Computed values

Boltzmann equation in PET-MAD, on a structure that the potential relaxed and DFT didn't predicts that SrAl₂GeO₆ in P6₃/m (temperature: 300) has a coherence fraction κ_C/κ_L at room temperature (MLIP, BTE) of 3 %, a fractional four-phonon scattering rate Γ_4/Γ_tot of heat-carrying phonons at room temperature from the Boltzmann transport equation (BTE) using an ML interatomic potential of 3 % and a phonon mean free path at 50% cumulative lattice thermal conductivity at room temperature (BTE, machine-learning potential) of 29.1 nm.
Boltzmann equation in PET-MAD, on a structure that the potential relaxed and DFT didn't gives AcPO4 in P21/c (temperature: 300) a coherence fraction κ_C/κ_L at room temperature (MLIP, BTE) of 10 %, a fractional four-phonon scattering rate Γ_4/Γ_tot of heat-carrying phonons at room temperature from the Boltzmann transport equation (BTE) using an ML interatomic potential of 9 % and a phonon mean free path at 50% cumulative lattice thermal conductivity at room temperature (BTE, machine-learning potential) of 18.4 nm.
Boltzmann equation in PET-MAD, on a structure that the potential relaxed and DFT didn't gives CuInTe₂ in I4̄2d (temperature: 300) a coherence fraction κ_C/κ_L at room temperature (MLIP, BTE) of 2 %, a fractional four-phonon scattering rate Γ_4/Γ_tot of heat-carrying phonons at room temperature from the Boltzmann transport equation (BTE) using an ML interatomic potential of 18 % and a phonon mean free path at 50% cumulative lattice thermal conductivity at room temperature (BTE, machine-learning potential) of 147.7 nm.
Boltzmann equation in PET-MAD, on a structure that the potential relaxed and DFT didn't predicts that Al2GeAs2 in Imm2 (temperature: 300, grain: 50) has a coherence fraction κ_C/κ_L at room temperature (MLIP, BTE) of 1 %, a fractional four-phonon scattering rate Γ_4/Γ_tot of heat-carrying phonons at room temperature from the Boltzmann transport equation (BTE) using an ML interatomic potential of 11 %, a phonon mean free path at 50% cumulative lattice thermal conductivity at room temperature (BTE, machine-learning potential) of 289.1 nm and a direction-averaged κ_L for 50 nm grains at room temperature from the phonon BTE with an MLIP of 9.42 W/m-K.
Boltzmann equation in PET-MAD, on a structure that the potential relaxed and DFT didn't gives ZrSnO₄ in Cmmm (temperature: 300, grain: 20) a coherence fraction κ_C/κ_L at room temperature (MLIP, BTE) of 1 %, a fractional four-phonon scattering rate Γ_4/Γ_tot of heat-carrying phonons at room temperature from the Boltzmann transport equation (BTE) using an ML interatomic potential of 4 %, a phonon mean free path at 50% cumulative lattice thermal conductivity at room temperature (BTE, machine-learning potential) of 54.4 nm and a direction-averaged κ_L for 20 nm grains at room temperature from the phonon BTE with an MLIP of 9.68 W/m-K.
Boltzmann equation in PET-MAD, on a structure that the potential relaxed and DFT didn't predicts that Co₂TeO₆ in P3̄1m (temperature: 300) has a coherence fraction κ_C/κ_L at room temperature (MLIP, BTE) of 1 %, a fractional four-phonon scattering rate Γ_4/Γ_tot of heat-carrying phonons at room temperature from the Boltzmann transport equation (BTE) using an ML interatomic potential of 2 % and a phonon mean free path at 50% cumulative lattice thermal conductivity at room temperature (BTE, machine-learning potential) of 77.2 nm.
Boltzmann equation in PET-MAD, on a structure that the potential relaxed and DFT didn't gives Ca₃Cu₂Be₂As₄ in P3̄m1 (temperature: 300) a coherence fraction κ_C/κ_L at room temperature (MLIP, BTE) of 3 %, a fractional four-phonon scattering rate Γ_4/Γ_tot of heat-carrying phonons at room temperature from the Boltzmann transport equation (BTE) using an ML interatomic potential of 8 % and a phonon mean free path at 50% cumulative lattice thermal conductivity at room temperature (BTE, machine-learning potential) of 21.3 nm.
Boltzmann equation in PET-MAD, on a structure that the potential relaxed and DFT didn't gives Ba₅Zr₂O₉ in P2/c (temperature: 300) a coherence fraction κ_C/κ_L at room temperature (MLIP, BTE) of 38 %, a fractional four-phonon scattering rate Γ_4/Γ_tot of heat-carrying phonons at room temperature from the Boltzmann transport equation (BTE) using an ML interatomic potential of 7 % and a phonon mean free path at 50% cumulative lattice thermal conductivity at room temperature (BTE, machine-learning potential) of 3.9 nm.
Boltzmann equation in PET-MAD, on a structure that the potential relaxed and DFT didn't predicts that CuRhO₂ in R3̄m (temperature: 300) has a coherence fraction κ_C/κ_L at room temperature (MLIP, BTE) of 0.0 %, a fractional four-phonon scattering rate Γ_4/Γ_tot of heat-carrying phonons at room temperature from the Boltzmann transport equation (BTE) using an ML interatomic potential of 20 % and a phonon mean free path at 50% cumulative lattice thermal conductivity at room temperature (BTE, machine-learning potential) of 59.1 nm.
Boltzmann equation in PET-MAD, on a structure that the potential relaxed and DFT didn't predicts that CuZnGa₂PS₃ in Pmn2₁ (temperature: 300) has a coherence fraction κ_C/κ_L at room temperature (MLIP, BTE) of 2 %, a fractional four-phonon scattering rate Γ_4/Γ_tot of heat-carrying phonons at room temperature from the Boltzmann transport equation (BTE) using an ML interatomic potential of 11 % and a phonon mean free path at 50% cumulative lattice thermal conductivity at room temperature (BTE, machine-learning potential) of 189.4 nm.
Boltzmann equation in PET-MAD, on a structure that the potential relaxed and DFT didn't gives RaB₂S₄ in I4/m (temperature: 300) a coherence fraction κ_C/κ_L at room temperature (MLIP, BTE) of 8 %, a fractional four-phonon scattering rate Γ_4/Γ_tot of heat-carrying phonons at room temperature from the Boltzmann transport equation (BTE) using an ML interatomic potential of 18 % and a phonon mean free path at 50% cumulative lattice thermal conductivity at room temperature (BTE, machine-learning potential) of 10.5 nm.
Boltzmann equation in PET-MAD, on a structure that the potential relaxed and DFT didn't gives K₂SrMgI₆ in Cmc2₁ (temperature: 300) a coherence fraction κ_C/κ_L at room temperature (MLIP, BTE) of 43 %, a fractional four-phonon scattering rate Γ_4/Γ_tot of heat-carrying phonons at room temperature from the Boltzmann transport equation (BTE) using an ML interatomic potential of 13 % and a phonon mean free path at 50% cumulative lattice thermal conductivity at room temperature (BTE, machine-learning potential) of 7.3 nm.
Boltzmann equation in PET-MAD, on a structure that the potential relaxed and DFT didn't gives αII-VO(PO₄) (temperature: 300) a coherence fraction κ_C/κ_L at room temperature (MLIP, BTE) of 4 %, a fractional four-phonon scattering rate Γ_4/Γ_tot of heat-carrying phonons at room temperature from the Boltzmann transport equation (BTE) using an ML interatomic potential of 8 % and a phonon mean free path at 50% cumulative lattice thermal conductivity at room temperature (BTE, machine-learning potential) of 27.5 nm.
Boltzmann equation in PET-MAD, on a structure that the potential relaxed and DFT didn't predicts that KLiO in Cmce (temperature: 300) has a coherence fraction κ_C/κ_L at room temperature (MLIP, BTE) of 22 %, a fractional four-phonon scattering rate Γ_4/Γ_tot of heat-carrying phonons at room temperature from the Boltzmann transport equation (BTE) using an ML interatomic potential of 21 % and a phonon mean free path at 50% cumulative lattice thermal conductivity at room temperature (BTE, machine-learning potential) of 2.2 nm.
Boltzmann equation in PET-MAD, on a structure that the potential relaxed and DFT didn't predicts that CuBS2 in I-42d (temperature: 300) has a coherence fraction κ_C/κ_L at room temperature (MLIP, BTE) of 2 %, a fractional four-phonon scattering rate Γ_4/Γ_tot of heat-carrying phonons at room temperature from the Boltzmann transport equation (BTE) using an ML interatomic potential of 11 % and a phonon mean free path at 50% cumulative lattice thermal conductivity at room temperature (BTE, machine-learning potential) of 159.4 nm.
Boltzmann equation in PET-MAD, on a structure that the potential relaxed and DFT didn't gives LuWN3 in C2/m (temperature: 300, grain: 50) a coherence fraction κ_C/κ_L at room temperature (MLIP, BTE) of 3 %, a fractional four-phonon scattering rate Γ_4/Γ_tot of heat-carrying phonons at room temperature from the Boltzmann transport equation (BTE) using an ML interatomic potential of 5 %, a phonon mean free path at 50% cumulative lattice thermal conductivity at room temperature (BTE, machine-learning potential) of 24.3 nm and a direction-averaged κ_L for 50 nm grains at room temperature from the phonon BTE with an MLIP of 3.94 W/m-K.
Boltzmann equation in PET-MAD, on a structure that the potential relaxed and DFT didn't predicts that KPt₂Se₃ in R3̄m (temperature: 300) has a coherence fraction κ_C/κ_L at room temperature (MLIP, BTE) of 5 %, a fractional four-phonon scattering rate Γ_4/Γ_tot of heat-carrying phonons at room temperature from the Boltzmann transport equation (BTE) using an ML interatomic potential of 8 % and a phonon mean free path at 50% cumulative lattice thermal conductivity at room temperature (BTE, machine-learning potential) of 34.1 nm.
Boltzmann equation in PET-MAD, on a structure that the potential relaxed and DFT didn't predicts that Ac₆MoO₁₂ in R3̄ (temperature: 300) has a coherence fraction κ_C/κ_L at room temperature (MLIP, BTE) of 13 %, a fractional four-phonon scattering rate Γ_4/Γ_tot of heat-carrying phonons at room temperature from the Boltzmann transport equation (BTE) using an ML interatomic potential of 4 % and a phonon mean free path at 50% cumulative lattice thermal conductivity at room temperature (BTE, machine-learning potential) of 53.8 nm.
Boltzmann equation in PET-MAD, on a structure that the potential relaxed and DFT didn't predicts that Ca₂CuPS in P6₃/mmc (temperature: 300) has a coherence fraction κ_C/κ_L at room temperature (MLIP, BTE) of 2 %, a fractional four-phonon scattering rate Γ_4/Γ_tot of heat-carrying phonons at room temperature from the Boltzmann transport equation (BTE) using an ML interatomic potential of 7 % and a phonon mean free path at 50% cumulative lattice thermal conductivity at room temperature (BTE, machine-learning potential) of 23.8 nm.
Boltzmann equation in PET-MAD, on a structure that the potential relaxed and DFT didn't predicts that Na2GeTeO6 in R3 (temperature: 300) has a coherence fraction κ_C/κ_L at room temperature (MLIP, BTE) of 3 %, a fractional four-phonon scattering rate Γ_4/Γ_tot of heat-carrying phonons at room temperature from the Boltzmann transport equation (BTE) using an ML interatomic potential of 5 % and a phonon mean free path at 50% cumulative lattice thermal conductivity at room temperature (BTE, machine-learning potential) of 28.8 nm.
Boltzmann equation in PET-MAD, on a structure that the potential relaxed and DFT didn't predicts that wurtzite ZnS in P6₃mc (temperature: 300) has a coherence fraction κ_C/κ_L at room temperature (MLIP, BTE) of 0.0 %, a fractional four-phonon scattering rate Γ_4/Γ_tot of heat-carrying phonons at room temperature from the Boltzmann transport equation (BTE) using an ML interatomic potential of 22 % and a phonon mean free path at 50% cumulative lattice thermal conductivity at room temperature (BTE, machine-learning potential) of 452.1 nm.
Boltzmann equation in PET-MAD, on a structure that the potential relaxed and DFT didn't predicts that Zn₂Pd₃O₈ in C2/m (temperature: 300) has a coherence fraction κ_C/κ_L at room temperature (MLIP, BTE) of 1 %, a fractional four-phonon scattering rate Γ_4/Γ_tot of heat-carrying phonons at room temperature from the Boltzmann transport equation (BTE) using an ML interatomic potential of 7 % and a phonon mean free path at 50% cumulative lattice thermal conductivity at room temperature (BTE, machine-learning potential) of 167.8 nm.
Boltzmann equation in PET-MAD, on a structure that the potential relaxed and DFT didn't gives CsSc2In3Te8 in C2/m (temperature: 300) a coherence fraction κ_C/κ_L at room temperature (MLIP, BTE) of 29 %, a fractional four-phonon scattering rate Γ_4/Γ_tot of heat-carrying phonons at room temperature from the Boltzmann transport equation (BTE) using an ML interatomic potential of 14 % and a phonon mean free path at 50% cumulative lattice thermal conductivity at room temperature (BTE, machine-learning potential) of 3.2 nm.
Boltzmann equation in PET-MAD, on a structure that the potential relaxed and DFT didn't predicts that CsNa(IO₃)₂ in R3 (temperature: 300) has a coherence fraction κ_C/κ_L at room temperature (MLIP, BTE) of 24 %, a fractional four-phonon scattering rate Γ_4/Γ_tot of heat-carrying phonons at room temperature from the Boltzmann transport equation (BTE) using an ML interatomic potential of 17 % and a phonon mean free path at 50% cumulative lattice thermal conductivity at room temperature (BTE, machine-learning potential) of 6.5 nm.